First-principles data

Calculations on MgGa2SnN4 [Pc] (temperature: 900, bands: hse06, carriers: electrons, doping: 19) with phonons at Γ and the response to a field (r2SCAN+rVV10) yield a relative permittivity εr (static, AMSET input) of 9.8 and an effective polar-mode energy Epo of 86 meV.

Calculations on AcPt₂In₄ [Pnma, orthorhombic] with G₀W₀@r2SCAN yield a hot-electron lifetime at 2 eV (G0W0) of 14.7 fs, a G0W0 electron inelastic mean free path at 2 eV of 4.6 nm, a G0W0 electron inelastic mean free path at 5 eV of 0.99 nm, a hot-hole lifetime at 2 eV (G0W0) of 8.1 fs and a hot-hole inelastic mean free path λh at 2 eV from one-shot GW of 2.4 nm.

Calculations on VO2(B) [C2/m] with r2SCAN meta-GGA yield a largest site-resolved magnetic moment of 1.03 μ_B, a spontaneous magnetization of 0.34 T and an energy gain of the FM state over the most stable alternative spin configuration of 9 meV per magnetic atom.

Calculations on MgCd3S4 [Pmn21] (temperature: 300) with Boltzmann equation in r2SCAN+rVV10 yield a Tr(κL)/3 at 300 K from DFT (r2SCAN) and the Boltzmann transport equation of 5.80 W/mK, a smallest principal value of the lattice thermal conductivity tensor at 300 K from the Boltzmann transport equation with r²SCAN of 5.50 W/mK, a r2SCAN Boltzmann-transport lattice thermal conductivity anisotropy (highest/lowest direction) at 300 K of 1.11 and a r2SCAN+vdW average phonon linewidth-to-frequency ratio at 300 K of 1.3 %.

With r2SCAN+U, we obtain for Cu₇V₆O₁₉ [P1̄, triclinic] a net magnetization of 0.00 μ_B/atom.

With G0W0 with spin-orbit coupling, we obtain for ordered In₀.₇₅Ga₀.₂₅N [Cm, monoclinic] a calculated E_gap of 0.88 eV.

Calculations on InGeSe [R3̄m, rhombohedral] (scheme: MBD-FI, parts: layers) with HSE06+TS (on r2SCAN+rVV10's structures) yield an interlayer binding energy at the HSE06+TS level of 18.8 meV/Å².

With HSE06 hybrid DFT, we obtain for Cd₂SnSiN₄ [Pmn2₁, orthorhombic] a net magnetization of 0.00 μ_B/atom.